First-principles data

## 4H-silicon carbide in #186, phosphorus–vacancy complex (P_Si–V_Si), 4H polytype, charge -2, spin 1/2, on the hexagonal site of Si and the quasi-cubic site of Si, about C1 symmetry, nucleus: Si with 4 C at 1.83 to 1.91 Å, 1.83 Å from the atom with the most spin, the lower in isotropic coupling's size of 2 such
HSE06 results
remark: the isotropic part lacks core polarization
²⁹Si isotropic hyperfine coupling constant: 30.8 MHz
A_dip(²⁹Si) (A∥ = A_iso + 2A_dip): 0.66 MHz

## silicon, gallium–tin complex (Ga_Si–Sn_Si), charge 0, spin 1/2, about C3v symmetry, nucleus: Si with 3 Si at 2.34 to 2.36 Å and 1 Ga at 2.36 Å, 3.94 Å from the atom with the most spin, mean of 3 alike
r2SCAN on HSE06 geometries results
remark: probably depends on the cell's size; the isotropic part lacks core polarization
²⁹Si isotropic hyperfine coupling constant: -3.17 MHz
A_dip(²⁹Si) (A∥ = A_iso + 2A_dip): -2.90 MHz

## sinoite (disilicon dinitride oxide), oxygen divacancy (V_O–V_O), charge +1, spin 1/2, about Cs symmetry, nucleus: Si with 3 N at 1.69 to 1.70 Å, with the most spin, mean of 2 alike
r2SCAN on HSE06 geometries results
remark: this charge is never the stable one; the isotropic part lacks core polarization
²⁹Si isotropic hyperfine coupling constant: -175 MHz
A_dip(²⁹Si) (A∥ = A_iso + 2A_dip): -21.9 MHz

## beta-silicon nitride, arsenic at the nitrogen position (As_N), charge +1, spin 1/2, on the N site with 3 Si at a mean 1.73 Å, about C3h symmetry, nucleus: Si with 4 N at 1.72 to 1.74 Å, 3.98 Å from the atom with the most spin, mean of 6 alike
DD-PBE0 on HSE06 geometries results
remark: this charge is never the stable one; the isotropic part lacks core polarization
²⁹Si isotropic hyperfine coupling constant: -0.74 MHz
A_dip(²⁹Si) (A∥ = A_iso + 2A_dip): -0.21 MHz

## α-quartz silica, vacancy–hydrogen complex (V_Si–Hᵢ), charge +1, spin 1, about C1 symmetry, nucleus: Si with 4 O at 1.61 to 1.70 Å, 3.7 Å from the atom with the most spin
HSE06 results
remark: the isotropic part lacks core polarization
²⁹Si isotropic hyperfine coupling constant: -0.15 MHz
A_dip(²⁹Si) (A∥ = A_iso + 2A_dip): -0.26 MHz

## zinc-blende SiGe in F-43m, P on Ge's site next to a vacancy of Si, an ordered alloy, charge -2, spin 1/2, about Cs symmetry, nucleus: Si with 4 Ge at 2.40 to 2.42 Å, 6.32 Å from the atom with the most spin, mean of 2 alike
HSE06 results
remark: the isotropic part lacks core polarization
²⁹Si isotropic hyperfine coupling constant: -12.2 MHz
A_dip(²⁹Si) (A∥ = A_iso + 2A_dip): -2.35 MHz